crystal; space group; functional; remark; result
Cu2HgSiS2Se2; Fmm2; r2SCAN meta-GGA; -; "lowest zone-center optical phonon frequency (negative if imaginary) 32.07 cm-1; lattice thermal conductivity at room temperature, averaged over x, y and z 1.301 W/(m·K); orientation-averaged phonon thermal conductivity at room temperature for isotopically pure material 1.316 W/(m·K)"
Y2CuGa; Fm-3m; DFT-LDA; -; "density of states within about 0.2 eV of the Fermi energy 0.855 states/eV per atom; average vF 2.206 10⁵ m/s; GH 36.14 GPa; VRH Young's modulus 94.41 GPa; single-crystal elastic constant C11 117.1 GPa; single-crystal elastic constant C12 63.12 GPa"
Cs2AgAs; Cmcm; r2SCAN meta-GGA; without LO-TO splitting; highest optical phonon frequency at Γ 213 cm-1
MgTi2C; R3m; HSE12; -; "density of states within about 0.2 eV of the Fermi energy 0.382 states/eV per atom; average vF 4.767 10⁵ m/s"